Simulation summary

Within MACE-MPA-0+D3(BJ) (machine-learned potential), a (100)-oriented surface of GeSiO4 [P-42_1m] (4.4 Å film) is found to have a surface formation energy of 0.76 J/m².
Within PBE, a (11-20)-oriented surface of LiAlS2 [P3m1] (11.3 Å film) is found to have an ionization energy of 6.17 eV.
Within PBEsol, SnGe3O8 [Cmmm] is found to have a unit-cell edge length a of 6.347 Å, a unit cell dimension b of 6.429 Å and a c lattice constant of 5.953 Å.
Within PET-MAD-S 1.6 (machine-learned potential), Li8I7Br [Fmmm] (close pair) is found to have an energy of the pair relative to the two isolated defects of -0.016 eV.
Within LDA, an isolated sheet of Sn2GeS2Se4 is found to have a calculated widest band gap in the vicinity of the Fermi level of 0.305 eV and a calculated electronic gap between occupied and empty levels of 0.305 eV.
An isolated sheet of SnPt3S2Se6 [P2/m] (1 layer) was studied in PBE+D3(BJ), where its ionization energy equals 5.39 eV.
Within HSEsol, the neutral V_As defect (site 3 of 3) in AlBAs2 [I2_12_12_1] (32-atom cell) is found to have a calculated widest band gap in the vicinity of the Fermi level of 0.752 eV, a calculated electronic gap between occupied and empty levels of 0.000 eV, a total spin magnetic moment of the cell of 1 μ_B and a maximum local spin moment of 0.156 μ_B.
The neutral V_N defect (site 2 of 2) in BN [P-6m2] (48-atom cell, N-rich) was studied in PET-OMat-S (machine-learned potential) (remark: doubtful: it includes the strain energy of another functional's geometry), where its formation enthalpy equals 7.11 eV.